First-principles data

- WRuCuNi (Pmmm): DFT (r2SCAN) average volume per atom 12.8 Å³/atom
- HfNb2Si2, (100) film, about 10 Å thick (on the ordered crystal's own axes), with Ta for the outermost Nb: mBEEF E_vac − E_F 4.34 eV
- Sr₄In₂Ga (R3̄m): r2SCAN+D4 electronic density of states near the Fermi level (within about 0.2 eV) 0.872 states/eV per atom
- MoAl₁₂ (Im3̄), substitutional Nb on the Al site, 1 in 48: DFT-PBEsol energy of substitution 0.47 eV
- CaLaZn (I4mm), (100) surface, 9.0 Å film: DFT-PBEsol E_vac − E_F 3.09 eV
- TaNbWAl₉ (Fmm2), substitutional Si on the Al site (next to 8 Al, 2 Nb, 1 Ta and 1 W), 1 in 27: r2SCAN+SOC electronic density of states near the Fermi level (within about 0.4 eV) 0.331 states/eV per atom
- MgPd₃Cu₂ (P3̄m1): DFT-PBEsol compression modulus 155 GPa
- Ba₂Ir₃RhGa₁₀ (Cm): hybrid DFT (HSE06) electronic density of states near the Fermi level (within about 0.4 eV) 0.360 states/eV per atom